Calculations on Ba5In4Mg (P4/mmm) with r2SCAN meta-GGA yield a permittivity at 633 nm (ε1) of -8.7 and a permittivity at 633 nm (ε2) of 14.